Computed values

When one impact of a neutral 25 eV Ar atom on Si(100)-2×1 fully covered by Cl-Si-Si-Cl dimers (incident along the normal, on a line that passes 1.91 Å from Si 1.2 Å below the top and 0.14 Å from Si 2.5 Å below the top, slab at 0 K, at the moment of the greatest force on the projectile) is calculated with DFT (r2SCAN) (remark: not checked against measurements; one trajectory, not a mean), the potential energy U, with U = 0 for the slab at rest and the projectile infinitely far away is 13.94 eV.
We ran DFT (r2SCAN) on one impact of a neutral 4 eV Xe atom on clean (111)-oriented platinum surface (θ_i = 45° from the normal, impact parameters b_1 = 1.53 Å and b_2 = 1.54 Å (both top-layer Pt), T_s = 0 K, at F_max on the projectile) (remark: not checked against measurements; one trajectory, not a mean) and found that its potential energy U, with U = 0 for the slab at rest and the projectile infinitely far away is 1.57 eV.
When one impact of a neutral 35 eV Ar atom on clean (110)-oriented tungsten surface (incident along the normal, on a line that passes 0.87 Å from W at the top and 0.84 Å from W 2.1 Å below the top, slab at 0 K, at the moment of the greatest force on the projectile) is calculated with DFT (r2SCAN) (remark: not checked against measurements; one trajectory, not a mean), the potential energy U, with U = 0 for the slab at rest and the projectile infinitely far away is 22.03 eV.